Relaxed structures from a DFT study of TaCl5 adsorbed on GaN(0001), with OH on three in four of the top Ga atoms and H2O on the rest

They can include metastable forms and reference structures, such as a clean host or a free molecule. Learned potentials proposed many of the starting structures, and made any amorphous part.

A slab (Cl5Ga48H24N48O12Ta), relaxed in r2SCAN+rVV10 with the first 57 atoms held:
138
Lattice="11.0056 0 0 -5.5028 9.5311 0 0 0 33" pbc="T T F"
H 1.828 0.011 5
H -0.904 1.588 5.001
H 1.827 3.166 5.001
H 7.331 3.188 5
H 4.599 4.765 5.001
H 7.33 6.343 5
H 1.828 6.365 5.001
H -0.904 7.942 5.001
H 1.827 9.52 5.001
N 7.339 0.003 6.021
N 4.586 1.588 5.954
N 10.085 1.588 6.021
N 1.836 3.18 6.021
N 7.339 3.174 6.02
N -0.917 4.766 5.954
N 4.582 4.765 6.021
N -3.667 6.357 6.02
N 1.836 6.351 6.021
N -0.921 7.942 6.021
N 4.586 7.942 5.954
N -3.667 9.528 6.02
Ga 3.708 0.068 6.604
Ga 0.917 1.588 6.64
Ga 6.341 1.589 6.604
Ga 3.708 3.109 6.604
Ga -1.795 3.245 6.604
Ga 0.839 4.766 6.604
Ga 6.42 4.765 6.64
Ga -1.795 6.286 6.604
Ga 3.708 6.422 6.604
Ga 0.917 7.942 6.64
Ga 6.342 7.943 6.604
Ga 3.708 9.463 6.603
N 3.668 0 8.56
N 9.171 0 8.56
N 0.917 1.589 8.56
N 6.42 1.589 8.56
N -1.834 3.177 8.56
N 3.668 3.177 8.56
N 0.917 4.766 8.56
N 6.42 4.766 8.56
N -1.834 6.354 8.56
N 3.668 6.354 8.56
N -4.586 7.943 8.56
N 0.917 7.943 8.56
Ga 1.834 0 9.198
Ga 7.337 0 9.198
Ga -0.917 1.589 9.198
Ga 4.586 1.589 9.198
Ga 1.834 3.177 9.198
Ga 7.337 3.177 9.198
Ga -0.917 4.766 9.198
Ga 4.586 4.766 9.198
Ga -3.668 6.354 9.198
Ga 1.834 6.354 9.198
Ga -0.917 7.943 9.198
Ga 4.586 7.943 9.198
N 1.842 0 11.121
N 4.607 1.592 11.142
N 1.828 3.171 11.122
N -0.924 4.758 11.14
N 4.583 4.777 11.125
N 7.34 6.34 11.13
N -0.904 7.937 11.147
N 4.579 7.961 11.146
N 10.073 1.581 11.151
N 7.336 3.161 11.155
N 1.829 6.367 11.15
N 1.83 9.524 11.169
Ga 3.67 3.181 11.75
Ga -4.581 7.938 11.745
Ga 3.681 0.005 11.765
Ga 9.156 0.002 11.847
Ga 0.909 1.58 11.756
Ga 6.429 1.576 11.848
Ga 9.17 3.176 11.818
Ga 0.912 4.763 11.761
Ga 6.412 4.752 11.774
Ga -1.83 6.349 11.786
Ga 3.673 6.366 11.781
Ga 0.916 7.949 11.842
N 3.683 0.01 13.689
N 0.92 1.573 13.68
N 3.66 3.194 13.665
N 0.918 4.751 13.693
N 6.397 4.754 13.701
N -1.838 6.341 13.731
N 3.68 6.381 13.722
N -4.558 7.939 13.67
N 6.429 1.566 13.835
N -1.832 3.176 13.774
N 0.909 7.932 13.828
N 3.646 9.53 13.83
Ga 1.852 0.003 14.261
Ga 1.837 3.168 14.264
Ga 4.569 4.766 14.348
Ga 1.848 6.324 14.311
Ga 7.331 6.34 14.274
Ga -0.893 1.591 14.409
Ga 4.558 1.609 14.363
Ga 7.329 3.193 14.408
Ga -0.901 4.766 14.404
Ga -0.951 7.943 14.398
Ga 4.63 7.947 14.372
Ga 1.821 9.508 14.569
O 4.145 1.988 16.1
O 5.207 7.877 16.117
O -1.367 8.27 16.147
O -0.383 1.669 16.158
O 1.808 2.973 16.168
O 7.26 3.673 16.176
O 4.297 4.888 16.168
O -0.46 5.052 16.152
O 2.054 6.038 16.181
O 7.159 6.191 16.187
O -3.572 9.387 16.169
H 0.966 2.43 16.378
H 2.663 2.46 16.367
H 7.107 5.186 16.388
H 2.922 5.498 16.366
H 6.296 6.661 16.402
H -4.388 8.898 16.449
H -2.688 8.862 16.366
O 1.758 9.399 16.435
H 1.242 5.605 16.543
H 4.44 4.019 16.576
H 4.536 1.44 16.808
H -1.161 5.005 16.809
H 4.54 7.914 16.836
H 9.948 1.684 16.86
H 7.558 3.061 16.872
H -0.893 7.812 16.863
Ta 1.698 9.305 18.33
Cl 8.507 1.843 18.378
Cl 0.374 7.334 18.483
Cl 5.217 1.034 18.63
Cl 3.626 7.935 18.557
Cl 1.839 9.416 20.681

A slab (Cl5Ga48H24N48O12Ta), relaxed in r2SCAN+rVV10 with the first 57 atoms held:
138
Lattice="11.0056 0 0 -5.5028 9.5311 0 0 0 33" pbc="T T F"
H 1.828 0.011 5
H -0.904 1.588 5.001
H 1.827 3.166 5.001
H 7.331 3.188 5
H 4.599 4.765 5.001
H 7.33 6.343 5
H 1.828 6.365 5.001
H -0.904 7.942 5.001
H 1.827 9.52 5.001
N 7.339 0.003 6.021
N 4.586 1.588 5.954
N 10.085 1.588 6.021
N 1.836 3.18 6.021
N 7.339 3.174 6.02
N -0.917 4.766 5.954
N 4.582 4.765 6.021
N -3.667 6.357 6.02
N 1.836 6.351 6.021
N -0.921 7.942 6.021
N 4.586 7.942 5.954
N -3.667 9.528 6.02
Ga 3.708 0.068 6.604
Ga 0.917 1.588 6.64
Ga 6.341 1.589 6.604
Ga 3.708 3.109 6.604
Ga -1.795 3.245 6.604
Ga 0.839 4.766 6.604
Ga 6.42 4.765 6.64
Ga -1.795 6.286 6.604
Ga 3.708 6.422 6.604
Ga 0.917 7.942 6.64
Ga 6.342 7.943 6.604
Ga 3.708 9.463 6.603
N 3.668 0 8.56
N 9.171 0 8.56
N 0.917 1.589 8.56
N 6.42 1.589 8.56
N -1.834 3.177 8.56
N 3.668 3.177 8.56
N 0.917 4.766 8.56
N 6.42 4.766 8.56
N -1.834 6.354 8.56
N 3.668 6.354 8.56
N -4.586 7.943 8.56
N 0.917 7.943 8.56
Ga 1.834 0 9.198
Ga 7.337 0 9.198
Ga -0.917 1.589 9.198
Ga 4.586 1.589 9.198
Ga 1.834 3.177 9.198
Ga 7.337 3.177 9.198
Ga -0.917 4.766 9.198
Ga 4.586 4.766 9.198
Ga -3.668 6.354 9.198
Ga 1.834 6.354 9.198
Ga -0.917 7.943 9.198
Ga 4.586 7.943 9.198
N 1.844 0.003 11.126
N 4.607 1.593 11.143
N 1.824 3.176 11.128
N -0.92 4.758 11.14
N 4.584 4.776 11.124
N 7.341 6.345 11.124
N 1.826 6.368 11.148
N -0.901 7.944 11.147
N 4.58 7.963 11.143
N 10.074 1.581 11.152
N 7.338 3.161 11.151
N 1.83 9.524 11.17
Ga 3.666 3.179 11.744
Ga -4.581 7.939 11.746
Ga 3.683 0.007 11.774
Ga 9.156 0.002 11.846
Ga 0.908 1.582 11.76
Ga 6.43 1.576 11.847
Ga -1.835 3.178 11.815
Ga 0.913 4.772 11.781
Ga 6.42 4.755 11.759
Ga -1.827 6.353 11.775
Ga 3.667 6.37 11.771
Ga 0.919 7.947 11.854
N 3.685 0.024 13.707
N 0.917 1.574 13.69
N 3.656 3.2 13.669
N 0.916 4.762 13.72
N 6.41 4.76 13.685
N -1.836 6.349 13.704
N 3.678 6.378 13.7
N -4.558 7.939 13.669
N 6.428 1.569 13.83
N 9.17 3.177 13.769
N 0.908 7.933 13.836
N 3.647 9.528 13.831
Ga 1.849 -0.001 14.265
Ga 1.829 3.176 14.266
Ga 4.583 4.78 14.261
Ga -3.66 6.346 14.274
Ga -0.902 1.593 14.403
Ga 4.566 1.622 14.37
Ga 7.331 3.196 14.408
Ga -0.917 4.777 14.409
Ga 1.849 6.331 14.398
Ga -0.955 7.94 14.391
Ga 4.623 7.936 14.367
Ga 1.82 9.508 14.567
O 4.177 2.06 16.114
O 5.198 7.846 16.109
O -0.429 1.747 16.167
O 1.782 2.954 16.177
O 7.135 3.652 16.167
O 4.405 4.795 16.17
O -0.858 5.229 16.159
O 2.35 6.144 16.15
O 7.174 6.183 16.177
O -1.39 8.196 16.155
O -3.567 9.365 16.173
H -2.682 8.808 16.349
H 0.94 2.399 16.375
H 2.629 2.449 16.391
H 7.147 5.17 16.374
H 3.496 5.307 16.358
H 6.31 6.631 16.403
H -4.381 8.87 16.447
O 1.788 9.437 16.437
H 4.392 3.856 16.472
H -1.152 7.458 16.738
H 4.569 1.516 16.829
H -0.552 4.552 16.772
H 4.531 7.919 16.823
H 9.901 1.715 16.868
H 7.525 3.093 16.863
H 1.705 6.307 16.86
Ta 1.726 9.34 18.328
Cl 8.434 1.934 18.396
Cl 0.585 7.248 18.427
Cl 5.145 0.906 18.599
Cl 3.766 8.157 18.615
Cl 1.775 9.451 20.685

A slab (Cl5Ga48H24N48O12Ta), relaxed in r2SCAN+rVV10 with the first 57 atoms held:
138
Lattice="11.0056 0 0 -5.5028 9.5311 0 0 0 33" pbc="T T F"
H 1.828 0.011 5
H -0.904 1.588 5.001
H 1.827 3.166 5.001
H 7.331 3.188 5
H 4.599 4.765 5.001
H 7.33 6.343 5
H 1.828 6.365 5.001
H -0.904 7.942 5.001
H 1.827 9.52 5.001
N 7.339 0.003 6.021
N 4.586 1.588 5.954
N 10.085 1.588 6.021
N 1.836 3.18 6.021
N 7.339 3.174 6.02
N -0.917 4.766 5.954
N 4.582 4.765 6.021
N -3.667 6.357 6.02
N 1.836 6.351 6.021
N -0.921 7.942 6.021
N 4.586 7.942 5.954
N -3.667 9.528 6.02
Ga 3.708 0.068 6.604
Ga 0.917 1.588 6.64
Ga 6.341 1.589 6.604
Ga 3.708 3.109 6.604
Ga -1.795 3.245 6.604
Ga 0.839 4.766 6.604
Ga 6.42 4.765 6.64
Ga -1.795 6.286 6.604
Ga 3.708 6.422 6.604
Ga 0.917 7.942 6.64
Ga 6.342 7.943 6.604
Ga 3.708 9.463 6.603
N 3.668 0 8.56
N 9.171 0 8.56
N 0.917 1.589 8.56
N 6.42 1.589 8.56
N -1.834 3.177 8.56
N 3.668 3.177 8.56
N 0.917 4.766 8.56
N 6.42 4.766 8.56
N -1.834 6.354 8.56
N 3.668 6.354 8.56
N -4.586 7.943 8.56
N 0.917 7.943 8.56
Ga 1.834 0 9.198
Ga 7.337 0 9.198
Ga -0.917 1.589 9.198
Ga 4.586 1.589 9.198
Ga 1.834 3.177 9.198
Ga 7.337 3.177 9.198
Ga -0.917 4.766 9.198
Ga 4.586 4.766 9.198
Ga -3.668 6.354 9.198
Ga 1.834 6.354 9.198
Ga -0.917 7.943 9.198
Ga 4.586 7.943 9.198
N -0.917 1.591 11.136
N 4.585 1.593 11.141
N 1.832 3.169 11.138
N 7.342 3.169 11.134
N -0.921 4.767 11.141
N 4.584 4.776 11.143
N -3.661 6.347 11.128
N -0.916 7.942 11.146
N -3.664 9.527 11.13
N 1.833 6.359 11.155
N 4.582 7.948 11.15
N 1.828 9.528 11.151
Ga 3.67 0.003 11.794
Ga 9.168 0.015 11.793
Ga 0.914 1.572 11.781
Ga 6.415 1.593 11.798
Ga -1.831 3.178 11.801
Ga 3.669 3.179 11.775
Ga 0.909 4.758 11.774
Ga 6.432 4.759 11.77
Ga -1.835 6.354 11.804
Ga 3.668 6.364 11.794
Ga -4.574 7.934 11.771
Ga 0.906 7.947 11.811
N 3.673 0.013 13.727
N 9.169 0.02 13.748
N 0.919 1.563 13.709
N 6.406 1.592 13.742
N -1.827 3.174 13.74
N 3.664 3.198 13.728
N 0.915 4.747 13.716
N 6.428 4.752 13.683
N -1.839 6.348 13.749
N -4.57 7.924 13.696
N 3.671 6.372 13.788
N 0.906 7.937 13.773
Ga 1.826 3.156 14.288
Ga 4.614 4.761 14.299
Ga 1.817 6.335 14.329
Ga 4.62 7.975 14.315
Ga 7.326 0.011 14.376
Ga -0.905 1.601 14.412
Ga 4.575 1.595 14.39
Ga 7.339 3.18 14.395
Ga -0.929 4.759 14.395
Ga 7.331 6.34 14.379
Ga -0.95 7.95 14.423
Ga -3.656 9.515 14.374
O -0.604 1.926 16.204
O 4.283 1.908 16.189
O 1.846 2.903 16.203
O 7.313 3.408 16.2
O 4.841 4.831 16.211
O -0.701 4.981 16.212
O 1.682 6.052 16.187
O 6.996 6.182 16.196
O -1.254 8.175 16.202
O 4.9 8.235 16.157
O -3.842 9.368 16.2
H 5.729 5.387 16.338
H 1.018 2.378 16.434
H 2.684 2.395 16.431
H 5.841 8.582 16.397
H 0.837 5.597 16.479
H -3.063 8.882 16.532
Cl 7.34 0.139 16.558
H 5.024 3.933 16.554
H 7.6 5.527 16.58
H 4.594 1.183 16.749
H 7.542 2.597 16.671
H -0.898 4.163 16.691
H -1.022 7.416 16.748
H 10.118 1.237 16.819
H 2.305 6.437 16.912
H 4.349 7.796 16.889
O 3.329 7.072 17.752
Cl 4.662 9.28 19.295
Ta 3.13 7.464 19.482
Cl 1.522 5.763 19.752
Cl 1.492 9.004 20.027
Cl 4.612 6.349 20.83

A slab (Ga48H24N48O12), relaxed in r2SCAN+rVV10 with the first 57 atoms held:
132
Lattice="11.0056 0 0 -5.5028 9.5311 0 0 0 29" pbc="T T F"
H 1.828 0.011 5
H -0.904 1.588 5.001
H 1.827 3.166 5.001
H 7.331 3.188 5
H 4.599 4.765 5.001
H 7.33 6.343 5
H 1.828 6.365 5.001
H -0.904 7.942 5.001
H 1.827 9.52 5.001
N 7.339 0.003 6.021
N 4.586 1.588 5.954
N 10.085 1.588 6.021
N 1.836 3.18 6.021
N 7.339 3.174 6.02
N -0.917 4.766 5.954
N 4.582 4.765 6.021
N -3.667 6.357 6.02
N 1.836 6.351 6.021
N -0.921 7.942 6.021
N 4.586 7.942 5.954
N -3.667 9.528 6.02
Ga 3.708 0.068 6.604
Ga 0.917 1.588 6.64
Ga 6.341 1.589 6.604
Ga 3.708 3.109 6.604
Ga -1.795 3.245 6.604
Ga 0.839 4.766 6.604
Ga 6.42 4.765 6.64
Ga -1.795 6.286 6.604
Ga 3.708 6.422 6.604
Ga 0.917 7.942 6.64
Ga 6.342 7.943 6.604
Ga 3.708 9.463 6.603
N 3.668 0 8.56
N 9.171 0 8.56
N 0.917 1.589 8.56
N 6.42 1.589 8.56
N -1.834 3.177 8.56
N 3.668 3.177 8.56
N 0.917 4.766 8.56
N 6.42 4.766 8.56
N -1.834 6.354 8.56
N 3.668 6.354 8.56
N -4.586 7.943 8.56
N 0.917 7.943 8.56
Ga 1.834 0 9.198
Ga 7.337 0 9.198
Ga -0.917 1.589 9.198
Ga 4.586 1.589 9.198
Ga 1.834 3.177 9.198
Ga 7.337 3.177 9.198
Ga -0.917 4.766 9.198
Ga 4.586 4.766 9.198
Ga -3.668 6.354 9.198
Ga 1.834 6.354 9.198
Ga -0.917 7.943 9.198
Ga 4.586 7.943 9.198
N 1.825 0.005 11.139
N 7.339 0.005 11.149
N 4.573 1.591 11.122
N 10.078 1.602 11.134
N 1.819 3.169 11.139
N 7.348 3.176 11.135
N -0.921 4.76 11.148
N 4.592 4.765 11.136
N 7.347 6.331 11.144
N 4.596 7.934 11.124
N 1.829 6.377 11.162
N -0.899 7.943 11.16
Ga 3.667 0.005 11.767
Ga 9.193 0.001 11.772
Ga 0.88 1.585 11.81
Ga 6.407 1.608 11.773
Ga 3.661 3.179 11.761
Ga 9.165 3.176 11.847
Ga 6.425 4.732 11.819
Ga 0.912 4.767 11.767
Ga -1.823 6.349 11.792
Ga 3.68 6.356 11.773
Ga -4.576 7.926 11.75
Ga 0.929 7.977 11.843
N 3.651 0.004 13.709
N 6.336 1.608 13.682
N 3.64 3.191 13.695
N 0.933 4.777 13.714
N 3.687 6.357 13.725
N -4.548 7.909 13.692
N 3.731 9.48 13.679
N 0.852 1.576 13.753
N -1.828 3.205 13.794
N 6.424 4.705 13.752
N -1.814 6.358 13.753
N 0.943 8.006 13.875
Ga 1.81 0.008 14.248
Ga 4.545 1.607 14.323
Ga 1.812 3.155 14.269
Ga 4.593 4.75 14.349
Ga 7.34 6.3 14.277
Ga 1.861 6.364 14.292
Ga 4.631 7.934 14.313
Ga 7.423 0.153 14.383
Ga -0.896 4.769 14.39
Ga -0.942 7.972 14.389
Ga 9.908 1.564 14.606
Ga 7.376 3.018 14.584
O 8.119 1.337 15.642
O 4.274 1.792 16.16
O 1.931 2.962 16.203
O 4.231 4.915 16.171
O -0.56 5.089 16.204
O 1.968 6.079 16.22
O 7.132 6.241 16.215
O 5.043 7.972 16.151
O -1.29 8.132 16.217
O -3.581 9.302 16.192
O -0.304 1.883 16.292
O 7.088 3.794 16.281
H 1.082 2.429 16.442
H 2.769 2.426 16.37
H 7.1 5.192 16.412
H 2.81 5.498 16.368
H 1.13 5.586 16.444
H 6.249 6.637 16.41
H -2.748 8.73 16.361
H -4.412 8.84 16.461
H 4.501 4.114 16.639
H -1.199 7.266 16.641
H 4.475 0.987 16.651
H -0.716 4.285 16.713
H 4.29 7.972 16.75
H 10.032 1.653 16.943
H 7.388 3.154 16.934
